{"compound": "Sn2ZnO3", "space_group": "Pmn21", "method": "AK13", "median photon energy of the optical transitions [eV]": 5.085}
{"compound": "CrIr2Rh", "space_group": "I-4m2", "system": "(100) surface, 7.5 Å film", "method": "r²SCAN+rVV10", "theoretical energy band gap [eV]": 0.00}
{"compound": "WPd12", "space_group": "Im-3", "system": "(001) surface, 7.3 Å film", "method": "HSEsol", "density of states N(E) averaged over approximately E_F ± 0.2 eV [states/eV per atom]": 0.497}
{"compound": "Tl2MnSnTe4(100) surface", "space_group": "I-42m", "system": "8.4 Å thick", "method": "HSE", "remark": "not the ground state", "electron affinity (EA) [eV]": 4.38}